| compound | system | method | remark | ZPE-uncorrected reaction energy (electronic energies only) [eV] | reaction free energy ΔG(T = 200 °C, pi = 1 bar for each gas) [eV] | reaction free energy ΔG(T = 300 °C, pi = 1 bar for each gas) [eV] | reaction free energy ΔG(T = 400 °C, pi = 1 bar for each gas) [eV] |
|---|---|---|---|---|---|---|---|
| the reaction RhCp(CO)2(g) + 5 HCOOH(g) → Rh(s) + 12 CO(g) + 15/2 H2(g) | - | RPBE//rev-vdW-DF2 | this method missed its lab check, putting depositions too far uphill | 11.35 | 0.33 | -1.54 | -3.41 |
| the reaction Ru(cymene)(tmm)(g) + 2 CH3OH(g) → Ru(s) + 7 C2H4(g) + 2 CO(g) | cymene: p-cymene, tmm: trimethylenemethane | r2SCAN+rVV10//rev-vdW-DF2 | this method missed its lab check, putting depositions too far uphill | 5.82 | 0.53 | -0.45 | -1.41 |
| reaction Ni(acac)2(g) + 2 SiH3N(CH3)2(g) → NiSi2(s) + 2 CH3NCH2(g) + 3 C2H2(g) + 4 CO(g) + 8 H2(g) | acac: acetylacetonate | r2SCAN+rVV10//rev-vdW-DF2 | this method missed its lab check, putting depositions too far uphill | 16.44 | 5.23 | 3.29 | 1.33 |
| reaction Mo(C6H6)2(g) + 6 O2(g) → Mo(s) + C6H6(g) + 6 CO2(g) + 3 H2(g) | - | r2SCAN+rVV10//rev-vdW-DF2 | this method missed its lab check, putting depositions too far uphill | -24.61 | -26.68 | -27.05 | -27.42 |
| reaction Co(CO)3(NO)(g) + Si2H6(g) → CoSi2(s) + 3 CO(g) + 3 H2(g) + NO(g) | - | optB88-vdW//rev-vdW-DF2 | this method missed its lab check, putting depositions too far uphill | 2.16 | -1.01 | -1.61 | -2.20 |
| the reaction Co(iPr-dad)2(g) + SiCl4(g) → CoSi(s) + 4 CH3CHCH2(g) + 4 HCN(g) + 4 HCl(g) | iPr-dad: 1,4-diisopropyl-1,4-diazabutadiene | optB88-vdW//rev-vdW-DF2 | this method missed its lab check, putting depositions too far uphill | 10.07 | 1.16 | -0.48 | -2.11 |
| reaction Ir(EtCp)(cod)(g) + AlI3(g) + 9/2 H2(g) → IrAl(s) + 15/2 C2H4(g) + 3/2 I2(g) | cod: 1,5-cyclooctadiene | rev-vdW-DF2 | this method missed its lab check, putting depositions too far uphill | 3.15 | 0.62 | 0.03 | -0.54 |
| reaction Co(CO)3(NO)(g) + HCHO(g) → Co(s) + CO2(g) + 3 CO(g) + H2(g) + 1/2 N2(g) | - | r2SCAN+rVV10//rev-vdW-DF2 | this method missed its lab check, putting depositions too far uphill | -0.13 | -2.55 | -2.99 | -3.43 |
| reaction 1/2 [Al(N(CH3)2)3]2(g) + 1/3 [CuI]3(g) → Cu(s) + Al(N(CH3)2)2I(g) + CH3NCH2(g) + 1/2 H2(g) | - | RPBE//rev-vdW-DF2 | this method missed its lab check, putting depositions too far uphill | 0.95 | -0.58 | -0.85 | -1.13 |
| reaction Ir(acac)(CO)2(g) + 3 NH3(g) → Ir(s) + 3 HCN(g) + 4 CO(g) + 13/2 H2(g) | acac: acetylacetonate | RPBE//rev-vdW-DF2 | this method missed its lab check, putting depositions too far uphill | 10.10 | 2.13 | 0.83 | -0.48 |
| reaction MoH2Cp2(g) + 7 SiHCl3(g) → MoSi2(s) + 5 SiCl4(g) + 5 C2H2(g) + 4 H2(g) + HCl(g) | - | RPBE//rev-vdW-DF2 | this method missed its lab check, putting depositions too far uphill | 9.40 | 4.31 | 3.38 | 2.44 |
| reaction Ru(acac)2(CO)2(g) + 8 AlH3(N(CH3)3)(g) → RuAl6(s) + 2 AlH2(acac)(g) + 8 N(CH3)3(g) + 2 CO(g) + 10 H2(g) | acac: acetylacetonate | RPBE//rev-vdW-DF2 | this method missed its lab check, putting depositions too far uphill | -4.53 | -13.02 | -14.64 | -16.28 |
| the reaction 3 CuAl2(s) + Al(CH3)3(g) → Al4C3(s) + 3 CuAl(s) + 9/2 H2(g) | - | RPBE//rev-vdW-DF2 | this method missed its lab check, putting depositions too far uphill | 1.31 | -0.74 | -1.00 | -1.27 |
| reaction 3 Al(CH3CH(CH2)CH3)3(g) + 1/3 [CuCl]3(g) → CuAl2(s) + Al(CH3CH(CH2)CH3)2Cl(g) + 7 CH3C(CH2)CH3(g) + 7/2 H2(g) | - | r2SCAN+rVV10//rev-vdW-DF2 | this method missed its lab check, putting depositions too far uphill | 3.41 | -3.32 | -4.52 | -5.72 |
| the reaction 1/2 RuSi(s) + SiHCl3(g) → 1/4 Ru2Si3(s) + 3/4 SiCl4(g) + 1/2 H2(g) | - | rev-vdW-DF2 | not checked against measurements | -0.15 | -0.22 | -0.23 | -0.24 |
| reaction 9/2 Mo(s) + CH3CH2OH(g) → 2 Mo2C(s) + 1/2 MoO2(s) + 3 H2(g) | - | optB88-vdW//rev-vdW-DF2 | not checked against measurements | -1.52 | -3.05 | -3.23 | -3.42 |